| compound | space group | functional | result | experiment |
|---|---|---|---|---|
| MoSi2-type CuZr₂ | - | DFT (r2SCAN) | ρ_calc 7.05 g/cc; formation energy with respect to competing phases -25 meV atom⁻¹; cohesive energy of the solid 5.22 eV atom⁻¹; DOS at the Fermi level 0.53 per eV per atom | - |
| Mn₂CuNaF₈ | P2, #3 | DFT (r2SCAN) | ρ_calc 3.96 g/cc; formation energy with respect to competing phases 15 meV atom⁻¹; cohesive energy of the solid 4.19 eV atom⁻¹ | - |
| Na5OsO6 | C2/m | DFT (r2SCAN) | ρ_calc 4.70 g/cc; formation energy with respect to competing phases -115 meV atom⁻¹; cohesive energy of the solid 4.16 eV atom⁻¹; DOS at the Fermi level 0.14 per eV per atom | - |
| ZnSc₂CaN | P4/mmm, #123 | DFT (r2SCAN) | ρ_calc 3.71 g/cc; formation energy with respect to competing phases 184 meV atom⁻¹; cohesive energy of the solid 4.13 eV atom⁻¹; DOS at the Fermi level 0.83 per eV per atom | - |
| MnO₂ | Pmmn, #59 | r2SCAN+rVV10 | ρ_calc 4.76 g/cc; formation energy with respect to competing phases 189 meV atom⁻¹; cohesive energy of the solid 4.94 eV atom⁻¹ | MnO2 (phase not stated): density 5.29 g/cm³ (298 K), cohesive energy 1299.1 kJ/mol (298.15 K, atomisation enthalpy at 298 K) |
| CaBeAsH | P3m1 | r2SCAN+rVV10 | ρ_calc 3.60 g/cc; formation energy with respect to competing phases -103 meV atom⁻¹; cohesive energy of the solid 3.75 eV atom⁻¹ | - |
| NiCuZnGa | F-43m | DFT (r2SCAN) | ρ_calc 8.76 g/cc; formation energy with respect to competing phases 55 meV atom⁻¹; cohesive energy of the solid 3.43 eV atom⁻¹; DOS at the Fermi level 0.32 per eV per atom | - |
| RuFeBa₂O₆ | Fm-3m, #225 | DFT (r2SCAN) | ρ_calc 6.79 g/cc; formation energy with respect to competing phases -11 meV atom⁻¹; cohesive energy of the solid 5.40 eV atom⁻¹ | - |
| GaOBr | Pca21 | r2SCAN+rVV10 | ρ_calc 4.35 g/cc; formation energy with respect to competing phases 5 meV atom⁻¹; cohesive energy of the solid 4.05 eV atom⁻¹ | - |
| TiPrNaO₄ | Pmc2₁, #26 | DFT (r2SCAN) | ρ_calc 5.15 g/cc; formation energy with respect to competing phases 134 meV atom⁻¹ | - |
| Li2Ag4O3 | C2/m | DFT (r2SCAN) | ρ_calc 6.82 g/cc; formation energy with respect to competing phases 27 meV atom⁻¹; cohesive energy of the solid 3.36 eV atom⁻¹ | - |
| FeMn₄Sb₅ | Cmcm, #63 | DFT-PBE | ρ_calc 7.57 g/cc; formation energy with respect to competing phases 28 meV atom⁻¹; cohesive energy of the solid 3.38 eV atom⁻¹; DOS at the Fermi level 0.63 per eV per atom | - |
| GeS₂ | P4₂/nmc, #137 | rev-vdW-DF2 | ρ_calc 3.39 g/cc; formation energy with respect to competing phases 22 meV atom⁻¹ | GeS2 (orthorhombic, Fdd2): density 2.94 g/cm³ (287 K) |
| KBrO₃ | R3m, #160 | r2SCAN+rVV10 | ρ_calc 3.42 g/cc; formation energy with respect to competing phases 115 meV atom⁻¹; cohesive energy of the solid 2.91 eV atom⁻¹ | density 3270 kg/m³ (291 K) |
| Cs4BiSbCl12 | P4/mmm | r2SCAN+rVV10 | ρ_calc 3.83 g/cc; formation energy with respect to competing phases -16 meV atom⁻¹; cohesive energy of the solid 3.08 eV atom⁻¹ | - |
| AlAgS₂ | P3m1, #156 | DFT (r2SCAN) | ρ_calc 4.50 g/cc; formation energy with respect to competing phases 75 meV atom⁻¹ | AlAgS2 (chalcopyrite, I-42d): density 3.94 g/cm³ |
| MoTeSe | P-3m1, #164 | r2SCAN+rVV10 | ρ_calc 7.23 g/cc; formation energy with respect to competing phases 30 meV atom⁻¹ | - |
| Co₂Na₂O₅ | Ccc2, #37 | r2SCAN+rVV10 | ρ_calc 2.86 g/cc; formation energy with respect to competing phases 187 meV atom⁻¹; cohesive energy of the solid 4.22 eV atom⁻¹ | - |
| Ca₂BN₂I | C2/m, #12 | DFT (r2SCAN) | ρ_calc 3.09 g/cc; cohesive energy of the solid 5.01 eV atom⁻¹ | - |
| Au₃Dy₂Si₃ | Amm2, #38 | DFT (r2SCAN) | ρ_calc 10.85 g/cc; formation energy with respect to competing phases -1 meV atom⁻¹; DOS at the Fermi level 0.26 per eV per atom | - |
| CoRuCl6 | R3 | r2SCAN+U+rVV10 | ρ_calc 3.41 g/cc; formation energy with respect to competing phases 5 meV atom⁻¹ | - |
| InLi₄ | C2/m, #12 | DFT (r2SCAN) | ρ_calc 2.56 g/cc; formation energy with respect to competing phases 16 meV atom⁻¹; cohesive energy of the solid 1.98 eV atom⁻¹; DOS at the Fermi level 0.35 per eV per atom | - |
| BiAgCs₂Br₆ | Fm-3m, #225 | DFT-PBE | ρ_calc 4.66 g/cc; formation energy with respect to competing phases 5 meV atom⁻¹; cohesive energy of the solid 2.62 eV atom⁻¹ | - |
| Tc₂PrNaO₆ | Pmn2₁, #31 | DFT (r2SCAN) | ρ_calc 6.40 g/cc; formation energy with respect to competing phases -23 meV atom⁻¹ | - |